{"formula": "Al2GaCa2", "sg": "C2/m, no. 12", "case": "substitutional Li impurity at the Ga site (Li_Ga), 1 in 6", "xc": "PBEsol", "ΔE_sub [eV]": 1.21}
{"formula": "CuAg2AsO4", "sg": "P1, no. 1", "case": "substitutional Hg impurity at the Ag site (Hg_Ag) (8-fold site), 1 in 10", "xc": "AM05", "remark": "doubtful: it includes the strain energy of another functional's geometry", "ΔE_sub [eV]": -0.39}
{"formula": "MoTiZr2C4", "sg": "P-1, no. 2", "case": "substitutional Ge impurity at the C site (Ge_C) (next to 2 Mo, 1 Ti and 3 Zr), 1 in 16", "xc": "MACE-MPA-0 (machine-learned potential)", "ΔE_sub [eV]": 2.26}
{"formula": "Ti3HfC2As2", "sg": "P3m1, no. 156", "case": "substitutional Sc impurity at the Ti site (Sc_Ti) (site 1 of 3), 1 in 12", "xc": "PET-OMat-S (machine-learned potential)", "ΔE_sub [eV]": 0.22}
{"formula": "Ca4IrO6", "sg": "R-3c", "case": "Mn substituting for Ir, 1 in 4", "xc": "r2SCAN", "ΔE_sub [eV]": -3.89}
{"formula": "Ti3Pt", "sg": "Pm-3n", "case": "Al substituting for Ti, 1 in 24", "xc": "MS1", "remark": "doubtful: it includes the strain energy of another functional's geometry", "ΔE_sub [eV]": -0.14}
{"formula": "K4Cu2SbBi", "sg": "Amm2, no. 38", "case": "substitutional Sn impurity at the Sb site (Sn_Sb), 1 in 4", "xc": "PBEsol", "remark": "doubtful", "ΔE_sub [eV]": 1.27}
{"formula": "rocksalt NbC", "sg": "Fm-3m, no. 225", "case": "substitutional Pt impurity at the Nb site (Pt_Nb), 1 in 27", "xc": "HSE06", "remark": "doubtful", "ΔE_sub [eV]": 5.24}
{"formula": "MgSr2Ba", "sg": "C2/m, no. 12", "case": "substitutional Cd impurity at the Mg site (Cd_Mg), 1 in 8", "xc": "r2SCAN", "remark": "doubtful: it includes the strain energy of another functional's geometry", "ΔE_sub [eV]": -0.62}
{"formula": "Na2PtS2", "sg": "Cmc21", "case": "Te substituting for S (7-fold site), 1 in 12", "xc": "HSE06", "remark": "doubtful: it includes the strain energy of another functional's geometry", "ΔE_sub [eV]": 0.72}
{"formula": "BaZn2Sb2", "sg": "I4/mmm", "case": "Te substituting for Sb, 1 in 10", "xc": "r²SCAN+SOC", "remark": "doubtful: it includes the strain energy of another functional's geometry", "ΔE_sub [eV]": -0.34}
{"formula": "NiTa", "sg": "P4/nmm, no. 129", "case": "substitutional Mo impurity at the Ta site (Mo_Ta), 1 in 16", "xc": "optB88-vdW", "remark": "doubtful: it includes the strain energy of another functional's geometry", "ΔE_sub [eV]": 0.74}
{"formula": "Mg3ZnO4", "sg": "Cm", "case": "Na substituting for Mg (site 1 of 3), 1 in 12", "xc": "r2SCAN", "ΔE_sub [eV]": 4.84}
{"formula": "LiCaGaN2", "sg": "P21/c", "case": "As substituting for N (site 2 of 2), 1 in 16", "xc": "r2SCAN", "ΔE_sub [eV]": 2.14}
{"formula": "Pd2B", "sg": "Pnnm, no. 58", "case": "substitutional Mg impurity at the Pd site (Mg_Pd), 1 in 16", "xc": "PBEsol", "ΔE_sub [eV]": 0.35}
{"formula": "T′-Ni3La4O8", "case": "substitutional Te impurity at the Ni site (Te_Ni) (site 2 of 2), 1 in 6", "xc": "r2SCAN", "remark": "doubtful", "ΔE_sub [eV]": 0.98}
{"formula": "Cd2Hg3Zn2Te7", "sg": "Cm", "case": "Cl substituting for Te (site 3 of 7), 1 in 21", "xc": "HSE06", "remark": "doubtful: it includes the strain energy of another functional's geometry", "ΔE_sub [eV]": 0.59}
{"formula": "TaCa6O8", "sg": "I4/mmm, no. 139", "case": "substitutional F impurity at the O site (F_O) (6-fold site), 1 in 16", "xc": "SevenNet-0 (machine-learned potential)", "ΔE_sub [eV]": 1.34}
{"formula": "AlTlCu2Se4", "sg": "I-4, no. 82", "case": "substitutional Sn impurity at the Al site (Sn_Al), 1 in 4", "xc": "optB86b-vdW", "remark": "doubtful: it includes the strain energy of another functional's geometry", "ΔE_sub [eV]": 1.60}
{"formula": "InRh4Ca2Sb3", "sg": "C222, no. 21", "case": "substitutional Bi impurity at the Sb site (Bi_Sb) (4-fold site), 1 in 9", "xc": "HSE06", "ΔE_sub [eV]": 0.81}
{"formula": "BiZn3Pd12", "sg": "P4/mmm, no. 123", "case": "substitutional Al impurity at the Zn site (Al_Zn) (site 2 of 2), 1 in 6", "xc": "PET-MAD-S 1.6 (machine-learned potential)", "ΔE_sub [eV]": -1.09}
{"formula": "VTi5C2N4", "sg": "Cm, no. 8", "case": "substitutional W impurity at the Ti site (W_Ti) (site 4 of 5), 1 in 15", "xc": "LDA", "remark": "doubtful: it includes the strain energy of another functional's geometry", "ΔE_sub [eV]": 3.48}
{"formula": "Zn2SiO4-II", "case": "substitutional Pb impurity at the Zn site (Pb_Zn), 1 in 8", "xc": "PET-OMat-S (machine-learned potential)", "ΔE_sub [eV]": 1.47}
{"formula": "Cu2Pt3", "sg": "P-3m1, no. 164", "case": "substitutional Zn impurity at the Cu site (Zn_Cu), 1 in 14", "xc": "r²SCAN+SOC", "remark": "doubtful: it includes the strain energy of another functional's geometry", "ΔE_sub [eV]": -0.86}